DFT results

Within optB88-vdW, Hf3Nb3CoSb2 [P-62m] is found to have a formation energy of -0.24 eV/atom.
Sc5Se4Si [I4/m] was studied in AM05 (remark: doubtful: it includes the strain energy of another functional's geometry), where its formation energy equals -1.49 eV/atom.